[r2SCAN+rVV10] hexagonal TaS2 (0001)/tetragonal Cu2HgGeS4 (001) interface (remark: this method failed a lab check: work of separation): interface separation energy = 0.499 J m-2